First-principles data

When antisite Si on the N sublattice in beta-silicon nitride (on the N site with 3 Si neighbours at a mean 1.73 Å, net spin 1 μB at charge +2 and 0 μB at charge +1) is calculated with HSE06 (remark: such values missed their lab check), the ΔE_rel at q = +2, initial geometry q = +1 is 0.72 eV, the HR factor, q = +2, starting at the q = +1 geometry is 11, the effective vibrational energy ħΩ of the charge +2 state along the +2/+1 configuration coordinate is 56 meV, the ΔE_rel at q = +1, initial geometry q = +2 is 0.87 eV, the HR factor, q = +1, starting at the q = +2 geometry is 12 and the effective vibrational energy ħΩ of the charge +1 state along the +2/+1 configuration coordinate is 67 meV.

When Ti at the Hf position in monoclinic hafnium oxide (net spin 0 μB at charge 0 and 1 μB at charge -1) is calculated with HISS (remark: such values missed their lab check), the ΔE_rel at q = 0, initial geometry q = -1 is 1.11 eV, the HR factor, q = 0, starting at the q = -1 geometry is 18, the effective vibrational energy ħΩ of the charge 0 state along the 0/-1 configuration coordinate is 55 meV, the ΔE_rel at q = -1, initial geometry q = 0 is 1.15 eV, the HR factor, q = -1, starting at the q = 0 geometry is 20 and the effective vibrational energy ħΩ of the charge -1 state along the 0/-1 configuration coordinate is 52 meV.

We ran r2SCAN on N on O's site in InGaZnO4 (P2/m) (with its cations ordered, on the O site with 2 Ga + 2 Zn neighbours at a mean 2.03 Å, net spin 1 μB at charge 0 and 0 μB at charge -1) (remark: such values missed their lab check) and found that its ΔE_rel at q = 0, initial geometry q = -1 is 0.79 eV, its HR factor, q = 0, starting at the q = -1 geometry is 27, its effective vibrational energy ħΩ of the charge 0 state along the 0/-1 configuration coordinate is 23 meV, its ΔE_rel at q = -1, initial geometry q = 0 is 0.99 eV, its HR factor, q = -1, starting at the q = 0 geometry is 29 and its effective vibrational energy ħΩ of the charge -1 state along the 0/-1 configuration coordinate is 28 meV.

When Se on Si's site next to a vacancy of Si in diamond cubic Si (Fd-3m) (net spin 2 μB at charge 0 and 1 μB at charge -1) is calculated with DD-r²SCAN (remark: the spin is unsure; such values missed their lab check), the ΔE_rel at q = 0, initial geometry q = -1 is 0.19 eV, the HR factor, q = 0, starting at the q = -1 geometry is 10, the effective vibrational energy ħΩ of the charge 0 state along the 0/-1 configuration coordinate is 19 meV, the ΔE_rel at q = -1, initial geometry q = 0 is 0.16 eV, the HR factor, q = -1, starting at the q = 0 geometry is 8.9 and the effective vibrational energy ħΩ of the charge -1 state along the 0/-1 configuration coordinate is 17 meV.

We ran HSE06 on a complex of Ga at the Si position and a H interstitial defect in alpha-quartz silica (P3221, trigonal) (net spin 0 μB at charge 0 and 1 μB at charge -1) (remark: it has rearranged away from the named sites; one charge is never the lowest (negative U); such values missed their lab check) and found that its ΔE_rel at q = 0, initial geometry q = -1 is 2.76 eV.

We ran HISS on a C interstitial defect in zinc-blende Si0.5Ge0.5 (an ordered alloy, net spin 1 μB at charge +1 and 0 μB at charge 0) (remark: such values missed their lab check) and found that its ΔE_rel at q = +1, initial geometry q = 0 is 0.14 eV, its HR factor, q = +1, starting at the q = 0 geometry is 4.8, its effective vibrational energy ħΩ of the charge +1 state along the +1/0 configuration coordinate is 28 meV, its ΔE_rel at q = 0, initial geometry q = +1 is 0.14 eV, its HR factor, q = 0, starting at the q = +1 geometry is 4.7 and its effective vibrational energy ħΩ of the charge 0 state along the +1/0 configuration coordinate is 30 meV.

We ran r2SCAN on Ag at the Si position in 4H-silicon carbide (on the hexagonal site of Si, net spin 2 μB at charge +1 and 3 μB at charge 0) (remark: such values missed their lab check) and found that its ΔE_rel at q = +1, initial geometry q = 0 is 0.15 eV, its HR factor, q = +1, starting at the q = 0 geometry is 1.8, its effective vibrational energy ħΩ of the charge +1 state along the +1/0 configuration coordinate is 53 meV, its ΔE_rel at q = 0, initial geometry q = +1 is 0.17 eV, its HR factor, q = 0, starting at the q = +1 geometry is 2.2 and its effective vibrational energy ħΩ of the charge 0 state along the +1/0 configuration coordinate is 58 meV.

We ran HSE06 on a complex of Sn at the Ga position and a missing N atom in wurtzite gallium nitride (P63mc, hexagonal) (net spin 1 μB at charge +1 and 0 μB at charge 0) (remark: such values missed their lab check) and found that its ΔE_rel at q = +1, initial geometry q = 0 is 0.75 eV, its HR factor, q = +1, starting at the q = 0 geometry is 35, its effective vibrational energy ħΩ of the charge +1 state along the +1/0 configuration coordinate is 18 meV, its ΔE_rel at q = 0, initial geometry q = +1 is 0.71 eV, its HR factor, q = 0, starting at the q = +1 geometry is 27 and its effective vibrational energy ħΩ of the charge 0 state along the +1/0 configuration coordinate is 22 meV.